First-principles data

formula	theory	result
C hopping along Si⁰-Sn(for Si³⁺)-NH(for O) at a Si(110)/SiO2 interface, model D (entry 7: Si-Si 2.23 Å, Si-O-Si 127°)	PET-MAD (a learned potential)	energy change in the hop 3.08 eV; migration barrier 4.65 eV
oxygen on a monolayer of Cd on Ir(111) at +7% strain	BEEF-vdW (Quantum ESPRESSO)	O adsorption energy at 1/4 ML -0.868 eV; O adsorption energy from 1/4 to 1/2 ML -0.326 eV; O adsorption energy from 1/2 to 1 ML 1.21 eV; change in work function at 1/4 ML 1.3 eV; upright O vibration at 1/4 ML 389 cm⁻¹